DFT results

hybrid DFT (HSE06) predicts that Ni5MnP in P4/mmm has a density of states within about 0.4 eV of the Fermi level of 0.280 states/eV per atom, a spin polarisation near the Fermi level of -6.55 % and a largest spin moment on one atom of 4.143 μB.
r²SCAN+D3(BJ)-ATM+SOC gives Y substituting for Nb in Nb2AlC MAX phase in P63/mmc (1 in 16) a density of states within about 0.4 eV of the Fermi level of 0.343 states/eV per atom.
hybrid DFT (HSE06) gives the Cr_Sn defect in SnTi3 in Pm-3m (1 of 8 replaced) (remark: doubtful: it includes the strain energy of another functional's geometry) a substitution energy of 2.87 eV.
DFT-PBEsol gives a neutral O vacancy (next to 1 Mo) in Sr4MoAlO8 in Cmmm (28-atom cell) a density of states within about 0.4 eV of the Fermi level of 0.289 states/eV per atom, a spin polarisation near the Fermi level of 74.22 % and a net spin moment of the cell of 4 μB.
hybrid DFT (HSE06) predicts that the PtBa2 (11-20) surface in R-3m (13.5 Å thick film) has a density of states within about 0.2 eV of the Fermi level of 0.502 states/eV per atom.
DFT-PBEsol predicts that Sb substituting for Pb in La5Pb3S in P63/mcm (1 in 12) has a density of states within about 0.4 eV of the Fermi level of 0.778 states/eV per atom.
GW (G₀W₀@r²SCAN) predicts that Bi2Mg2NaCs in P4mm has a computed band gap of 0.92 eV.
DFT-PBEsol gives the V_Ti× defect (next to 8 Al and 4 Ti) in Al4AgTi3 in P2/m (32-site supercell, all Δμ = 0 relative to the elemental phases) a defect formation energy of 1.86 eV.
DFT-PBEsol predicts that In3Ag2RhLa3 in P31m has a density of states within about 0.4 eV of the Fermi level of 0.872 states/eV per atom.
DFT-PBEsol predicts that the SnGe3 (11-20) surface in R-3 (5.2 Å thick film) has a surface energy of 0.59 J/m2.
DFT (r2SCAN) predicts that NbTi2B4 in Immm has a volume of 9.9 Å³/atom.
hybrid DFT (HSE06) predicts that CsNaPbF6 in P312 has a computed widest gap near the Fermi level of 5.910 eV and a computed gap between filled and empty levels of 5.910 eV.
hybrid DFT (HSE06) predicts that a (110) film of CsSnS3 (about 7 Å thick, with Te for the outermost S) has an electron affinity of 3.00 eV.
DFT (r2SCAN) predicts that the Si_Ga defect (4-fold site) in Ga3CuBa2Ge4 in C222 (1 of 9 replaced) has a substitution energy of 0.79 eV.
HSEsol predicts that the (100) surface of Zn2SnGeAs4 in I-4 (8.6 Å film) has a computed smallest direct gap of 0.931 eV.
DFT (LDA) predicts that a sheet of InGa3Se3S in Pm (1 layer) (remark: doubtful) has a hole mass (harmonic mean over directions) of 5.330 m_e.